Computed values

We ran WC on a freestanding sheet of BiSbTe3 and found that its theoretical Eg^dir is 1.015 eV.
We ran PET-MAD-S 1.6 (machine-learned potential) on monoclinic BiCs2SbTe4 [C2/m] and found that its lowest zone-centre optic mode frequency (negative when imaginary) is 30.84 cm⁻¹.
We ran DFT (PBE) on tetragonal GaInBN3 [I4mm] and found that its mass per unit volume is 6.270 g/cc, its average nearest-neighbour interatomic distance is 1.841 Å, its a-axis length is 2.906 Å, its cell length c is 14.89 Å and its B-site bond length averaged over the 5 nearest neighbours is 1.982 Å.
When orthorhombic MoZr3N4 [Cmmm] (keeping the Ti3MoN4 lattice) is calculated with DFT (PBEsol), the average nearest-neighbour interatomic distance is 2.106 Å and the Zr-site bond length averaged over the 6 nearest neighbours is 2.115 Å.
We ran PET-OMAD-S (machine-learned potential) on monoclinic Si6C5Ge [Cm] ((010) biaxial strain, ε = -4.5%) and found that its mean atomic volume is 11 Å³/atom.
We ran DFT-LDA on wurtzite mercury telluride (remark: doubtful) and found that its G_Hill is 13.64 GPa, its Hill-averaged Young's modulus is 37.29 GPa, its C11 is 65.38 GPa, its C12 is 41.87 GPa, its C13 is 31.14 GPa and its C33 is 80.20 GPa. Experiment gives HgTe (F-43m) a shear modulus of 14.6 GPa (290 K, Hill average from single-crystal stiffnesses) and a Young's modulus of 39.4 GPa (290 K, Hill average from single-crystal stiffnesses).
We ran r2SCAN meta-GGA on diamond-cubic germanium (remark: without LO-TO splitting) and found that its highest phonon wavenumber at q = 0 (without LO–TO splitting) is 300 cm⁻¹. Experiment gives it a highest zone-centre phonon of 301 cm⁻¹ (diamond type, Raman scattering).
When monoclinic Al2GaIn2Sb5 [Cm] ((001) biaxial strain, ε = -3%) is calculated with DFT (PBEsol), the harmonic average of the effective mass of holes over crystal directions is 0.097 m0, the E_strained − E_unstrained is 16.41 meV per atom and the direction-averaged in-plane stress σip (positive for tension) is -2.743 GPa.
When Mg14AlSb [P-6m2] (-1.2% biaxial strain in the (10-10) plane) is calculated with DFT (PBE), the average DOS within approximately ±0.4 eV of the Fermi level is 0.394 states/eV per atom and the direction-averaged in-plane stress σip (positive for tension) is -0.840 GPa.
When Mg3ZnO4 [P4/mmm] is calculated with DFT-LDA, the mass per unit volume is 4.607 g/cc, the average nearest-neighbour interatomic distance is 2.078 Å, the a-axis length is 2.955 Å, the cell length c is 8.348 Å and the minimum nearest-neighbour distance for Zn is 2.090 Å.
We ran PBE0 on H12CrN4Cl2I [C2/m] and found that its magnetic moment per atom is 0.1 μB per atom.
We ran rigid-ion Morse (force field) on polar orthorhombic zirconia and found that its lowest zone-centre optic mode frequency (negative when imaginary) is 183.8 cm⁻¹.
We ran MACE-MPA-0 (machine-learned potential) on FeCoNi [Imm2] (+2% uniaxial strain along [100]) and found that its E_strained − E_unstrained is 2.313 meV per atom and its uniaxial stress (tension positive) is 3.151 GPa.
When hexagonal InB2As3 [P-6m2] is calculated with r²SCAN+D4, the average DOS within approximately ±0.4 eV of the Fermi level is 0.278 states/eV per atom.
We ran DFT (PBEsol) on rhombohedral Mg4Cd3S4Se3 [R3m] ((11-20) biaxial strain, ε = +1.2%) (remark: doubtful: the differences between the cells may be largely numerical noise or rounding) and found that its average electron effective mass is 0.16 m0.
We ran MACE-MPA-0 (machine-learned potential) on rhombohedral SnMg4Se4Te [R3m] (remark: doubtful: it includes the strain energy of another functional's geometry) and found that its formation enthalpy is -1.0 eV per atom.